Calculated properties

Y₃Sc₂InP₆ [P3m1, trigonal], neutral vacancy on the Y sublattice (site 3 of 3), supercell size: 48 atoms by LDA => mean density of states in a window of roughly ±0.4 eV centred on E_F 0.307 states/eV per atom
MoN [P63/mmc], Nb substituting for Mo (site 2 of 2), 1 in 16 by r²SCAN => mean density of states in a window of roughly ±0.4 eV centred on E_F 0.397 states/eV per atom
TaMoS3Te [P3m1], neutral Te-on-Mo antisite, 24-atom cell by PBE+D3(BJ) => mean density of states in a window of roughly ±0.4 eV centred on E_F 0.472 states/eV per atom
In6N5P [P3m1], Sn substituting for In (site 1 of 6), 16.7% Sn by LDA+SOC (remark: doubtful) => mean density of states in a window of roughly ±0.4 eV centred on E_F 0.186 states/eV per atom
1T-PtSe₂, Pt-site In, +2.4% biaxial strain in the (0001) plane, 1/9 doping by PBE+D3(BJ) => mean density of states in a window of roughly ±0.4 eV centred on E_F 0.322 states/eV per atom
LaIr₃B₂ [P6/mmm, hexagonal], La-site Ba, 25% Ba doping by PBEsol => mean density of states in a window of roughly ±0.4 eV centred on E_F 0.293 states/eV per atom
AlB3P2Sb2 [Cmm2], Se substituting for P, 1 in 8 by r²SCAN => mean density of states in a window of roughly ±0.4 eV centred on E_F 0.114 states/eV per atom
WMoB₄ [P3̄m1, trigonal], neutral vacancy on the B sublattice (site 3 of 4), supercell size: 48 atoms by PBEsol => mean density of states in a window of roughly ±0.4 eV centred on E_F 0.311 states/eV per atom